1. wurtzite zinc selenide: r2SCAN+D3(BJ) C33 133.8 GPa, C44 25.10 GPa, Voigt-Reuss-Hill Poisson ratio ν_VRH 0.307, longitudinal sound velocity vl (polycrystalline) 4.491 km s⁻¹, polycrystalline transverse sound velocity 2.370 km s⁻¹, Debye characteristic temperature from elastic data 280.5 K [expt.: ZnSe (F-43m): Poisson's ratio 0.29, longitudinal speed of sound 4.37 km/s, transverse speed of sound 2.46 km/s; ZnSe (cubic, F-43m): Debye temperature 270 K (single crystal)]
2. NbMoW2S4Se4 (P-6m2): GFN1-xTB (tight binding) C33 99.56 GPa, C44 6.72 GPa
3. AuI (gold(I) iodide) (P4₂/ncm, No. 138): optB88-vdW C33 26.45 GPa, C44 7.98 GPa, Voigt-Reuss-Hill Poisson ratio ν_VRH 0.311
4. NaBiSe2 (R-3m): GGA-PBEsol C33 50.31 GPa, C44 22.57 GPa, Voigt-Reuss-Hill Poisson ratio ν_VRH 0.254, longitudinal sound velocity vl (polycrystalline) 3.310 km s⁻¹, polycrystalline transverse sound velocity 1.900 km s⁻¹, Debye characteristic temperature from elastic data 211.0 K